Calculated properties

Q: What does LAK on r²SCAN geometries give for an O atom (bonded to 3 In and 1 Ga; 3.35 Å from the defect) at an O vacancy (charge 0; the missing O was bonded to 3 In; nearest metals In at 1.6 Å, In at 1.9 Å, In at 2.3 Å, In at 3.3 Å and In at 3.5 Å) in amorphous oxide of In and Ga in the atomic ratio 2:1 (remark: such values missed their lab check; a learned potential made the glass)?
A: The quadrupole coupling C_Q of ¹⁷O is -3.95 MHz.

Q: What does LAK on r²SCAN geometries give for a Ga atom (with a share of the trapped electrons; neighbours O at 1.86, 1.98 and 1.99 Å; nearest metal Zn at 2.36 Å; 3.17 Å from the defect) at interstitial H (charge -1; as a hydroxyl; nearest metals Zn at 2.2 Å, Ga at 2.2 Å, In at 2.7 Å, Zn at 2.8 Å and Ga at 3.1 Å) in a-InGaZnO (In:Ga:Zn = 1:2:1) (remark: such values missed their lab check; a learned potential made the glass; metals trap two of the electrons, and in HSE06 such forms are almost never as stable as charge +1)?
A: The quadrupole coupling C_Q of ⁷¹Ga is -29.1 MHz and the field-gradient asymmetry η is 0.74.

Q: What does r²SCAN ΔSCF on r²SCAN+rVV10 geometries give for a C atom (bonded to H, O and 2 C; C-O 1.42 Å, C-C 1.52 Å) of intact adsorbed Hf(OiPr)4 on uncovered (0001) face of ruthenium (adsorbed at an areal density of 0.63/nm²) (remark: not checked against measurements)?
A: The initial-state part of the C 1s shift (relative to C bonded to H, O and 2 C in gaseous Hf(OiPr)4, after adding the adsorbate-free surface's work function) is 1.17 eV.

Task: estimate the HSE06 ΔSCF on r²SCAN+rVV10 geometries result for an O atom (bonded to C, and to Hf of the surface; accepting an H bond from O) of intact adsorbed hexafluoroacetylacetone (enol) on fluorinated monoclinic HfO2(001) with 7.6 × 10¹⁴ bridging F atoms/cm² (adsorbed at an areal density of 0.95/nm²) (remark: not checked against measurements; one of several forms of this termination; the surface is metastable, as it has a lower form; at best metastable, as a reacted form is lower).
Answer: core-level O 1s binding-energy shift (relative to O bonded to C in gaseous Hhfac) -1.64 eV